Q: What does GGA-PBEsol give for rhombohedral Ca$_2$SeTe (space group R3m)?
A: The volume per atom is 38.4 A^3/atom.

Q: What does r2SCAN meta-GGA give for NbWSi (space group Pnma)?
A: The lowest zone-center optical phonon frequency (negative if imaginary) is 97.94 cm^-1.

Task: estimate the DD-r²SCANH result for Cs2SrH4 (space group I4/mmm).
Answer: computed bandgap 5.41 eV

Task: estimate the GGA-PBEsol result for rhombohedral Sc$_2$MgGeO$_6$ (space group R3) (remark: doubtful).
Answer: hole conductivity effective mass (directional harmonic mean) 2.397 m0

Q: What does GGA-PBEsol give for orthorhombic Zn$_5$HgS$_6$ (space group C222)?
A: The transverse sound velocity v$_t$ of the polycrystalline aggregate is 2.471 km/s and the Debye temperature derived from elastic moduli is 303.1 K.

Task: estimate the r2SCAN meta-GGA result for ScGaN2 (space group R-3m) (+2.4% uniaxial strain along [11-20]).
Answer: volume per atom 10.6 A^3/atom

Q: What does HSE06 hybrid DFT give for CaH4S2Br2 (space group C2/m) (remark: without LO-TO splitting)?
A: The top zone-centre optical mode is 2656 cm^-1.

Task: estimate the r2SCAN meta-GGA result for rhombohedral AuCNS (space group R3m) (remark: without LO-TO splitting).
Answer: top zone-centre optical mode 2191 cm^-1